Ni$_{2}$PdIn [P4/mmm]; PBEsol; N(E) within ~0.2 eV of E$_{F}$ 0.998 states/eV per atom; spin polarisation near the Fermi level -45.30 %; Hill-averaged shear modulus G$_{H}$ 65.02 GPa; polycrystalline Young's modulus (Hill) 173.5 GPa; elastic tensor component C$_{11}$ 232.5 GPa; elastic tensor component C$_{12}$ 150.7 GPa